According to r²SCAN, rhombohedral In2ZnLa4 [R-3m] has a ΔHf of -0.41 eV/atom.
At the r²SCAN level, tetragonal GaRhNiLaSb [P4/nmm] shows a ΔHf of -0.82 eV/atom.